First-principles data

* CuF₅PdRb (Imma), Pd_Cu (q = 0), 32-site supercell, all Δμ = 0 relative to the elemental phases: r2SCAN meta-GGA (remark: doubtful) formation enthalpy 1.14 eV
* cubic perovskite cesium manganese chloride, Hᵢ (q = 0), 30-site supercell, all Δμ = 0 relative to the elemental phases: BEEF-vdW (remark: doubtful: it includes the strain energy of another functional's geometry) formation enthalpy 2.01 eV
* CaMg₈Y₃ (P3m1), Cᵢ (q = 0), 36-site supercell, all Δμ = 0 relative to the elemental phases: DFT-LDA (remark: doubtful: it includes the strain energy of another functional's geometry) formation enthalpy 0.55 eV
* In5Al2Sb7 (P1), neutral In vacancy (site 3 of 3), 42-atom cell, from the pure elements: r2SCAN meta-GGA (remark: doubtful) formation enthalpy 2.92 eV
* ZrTiAs2Te2 (Imm2), neutral Zr-on-Ti antisite, 30-atom cell, from the pure elements: DFT-LDA (remark: doubtful: it includes the strain energy of another functional's geometry) formation enthalpy -0.73 eV
* orthorhombic BaCu₂S₂, V_S (q = 0) (site 1 of 2), 40-site supercell, all Δμ = 0 relative to the elemental phases: HSE06 hybrid DFT (remark: doubtful: it includes the strain energy of another functional's geometry) formation enthalpy 3.72 eV
* CoI3 (C2/m), neutral Co vacancy, 32-atom cell, I-rich: rVV10 (remark: doubtful: the reference from which the result counts may be unsound) formation enthalpy -0.50 eV
* CrTa₃ (P4/mmm), V_Ta (q = 0) (13-fold site), 32-atom supercell, Cr-rich conditions: r2SCAN meta-GGA formation enthalpy 3.91 eV
* Ag₂Au₃In (Pmmn), In_Ag (q = 0), 24-site supercell, all Δμ = 0 relative to the elemental phases: HSE06 hybrid DFT (remark: doubtful: it includes the strain energy of another functional's geometry) formation enthalpy 0.14 eV
* Ba₄BrSbTe₂ (I4/mmm), Sb_Te (q = 0), 40-site supercell, all Δμ = 0 relative to the elemental phases: AM05 (remark: doubtful: it includes the strain energy of another functional's geometry) formation enthalpy 2.16 eV
* Ti5Cu3 (P4/mmm), neutral Ti-on-Cu antisite (site 2 of 2), 32-atom cell, Cu-rich: PET-OMat-S (machine-learned potential) formation enthalpy 0.89 eV
* ordered Cd₀.₇₅Hg₀.₂₅Se₀.₅Te₀.₅ (Amm2), Oᵢ (q = 0), 32-site supercell, all Δμ = 0 relative to the elemental phases: r2SCAN+rVV10 formation enthalpy -0.29 eV
* Cl₄Cs₂I₂Pd (I4/mmm), V_Cs (q = 0), 36-site supercell, all Δμ = 0 relative to the elemental phases: r2SCAN meta-GGA formation enthalpy 5.02 eV
* Cu₆TaTe₈V (P4̄m2), Vac_Te (q = 0) (next to 3 Cu and 1 V), 32-site supercell, all Δμ = 0 relative to the elemental phases: r2SCAN meta-GGA (remark: doubtful: it includes the strain energy of another functional's geometry) formation enthalpy 3.26 eV
* ordered Ga₃.₅Al₀.₅N₃P (Pm), V_P (q = 0) (next to 4 Ga), 32-site supercell, all Δμ = 0 relative to the elemental phases: DFT (PBEsol) formation enthalpy 1.18 eV
* VOs (Pm-3m), neutral Os vacancy, 32-atom cell, Os-rich: MACE-MPA-0 (machine-learned potential) formation enthalpy 0.91 eV
* Al₅PdY₃ (P31m), Y_Al (q = 0) (9-fold site), 27-site supercell, all Δμ = 0 relative to the elemental phases: TPSS (remark: doubtful: it includes the strain energy of another functional's geometry) formation enthalpy 2.97 eV
* Cu2Te (Cmcm), neutral Cu vacancy (10-fold site), 36-atom cell, Te-rich: MACE-MPA-0 (machine-learned potential) (remark: doubtful: it includes the strain energy of another functional's geometry) formation enthalpy 0.42 eV
* CuNi₄P₃Y₂ (P4̄m2), Y_Cu (q = 0), 40-site supercell, all Δμ = 0 relative to the elemental phases: DFT (PBEsol) formation enthalpy 1.20 eV
* Ag₂AuIn (P3̄m1), In_Au (q = 0), 36-site supercell, all Δμ = 0 relative to the elemental phases: PET-OMAD-S (machine-learned potential) formation enthalpy -0.52 eV
* OSc₆Sn₂ (Fm3̄m), V_Sc (q = 0), 36-site supercell, all Δμ = 0 relative to the elemental phases: r2SCAN+SOC (remark: doubtful: it includes the strain energy of another functional's geometry) formation enthalpy 0.72 eV
* potassium manganese chloride (KMnCl₃) (P1̄), V_Cl (q = 0) (site 1 of 3), 30-site supercell, all Δμ = 0 relative to the elemental phases: r2SCAN+rVV10 (remark: doubtful: it includes the strain energy of another functional's geometry) formation enthalpy 4.39 eV
* Ge₆Hf₅Mo₅ (P321), V_Hf (q = 0) (15-fold site), 32-site supercell, all Δμ = 0 relative to the elemental phases: r2SCAN+SOC (remark: doubtful: it includes the strain energy of another functional's geometry) formation enthalpy 2.61 eV
* AuNi₃Sb₈ (R3̄), Ni_Sb (q = 0) (next to 3 Ni and 1 Sb), 48-site supercell, all Δμ = 0 relative to the elemental phases: DFT (PBEsol) formation enthalpy 2.39 eV
* S₅Se₃Sn₃Ti (P1), V_S (q = 0) (site 2 of 5), 24-site supercell, all Δμ = 0 relative to the elemental phases: SevenNet-l3i5 (machine-learned potential) (remark: doubtful: it includes the strain energy of another functional's geometry) formation enthalpy 0.94 eV
* BaZrIr (P4/nmm), neutral Zr interstitial, 24-atom cell, from the pure elements: r2SCAN meta-GGA formation enthalpy 2.76 eV
* Co₂Ga₅Sr (Immm), V_Ga (q = 0) (8-fold site), 32-site supercell, all Δμ = 0 relative to the elemental phases: r2SCAN meta-GGA formation enthalpy 2.08 eV
* CuPZr₄ (P4/mcc), Zr_Cu (q = 0), 24-site supercell, all Δμ = 0 relative to the elemental phases: HSE06 hybrid DFT (remark: doubtful: it includes the strain energy of another functional's geometry) formation enthalpy 1.04 eV
* Y2CrPt3Si4 (P-4m2), neutral Pt-on-Si antisite (site 1 of 3), 30-atom cell, from the pure elements: r2SCAN+rVV10 formation enthalpy 1.00 eV
* Bi₄CdGa₄S (Cm), V_Bi (q = 0) (site 3 of 4), 30-site supercell, all Δμ = 0 relative to the elemental phases: PET-OMat-S (machine-learned potential) formation enthalpy 1.50 eV
* ClH₂LuO₂ (P2₁/m), V_Cl (q = 0), 24-site supercell, all Δμ = 0 relative to the elemental phases: r2SCAN+D3(BJ)-ATM (remark: doubtful: it includes the strain energy of another functional's geometry) formation enthalpy 4.92 eV
* Ca₂IrSr (Cmcm), Ca_Sr (q = 0), 24-site supercell, all Δμ = 0 relative to the elemental phases: r2SCAN meta-GGA formation enthalpy -0.10 eV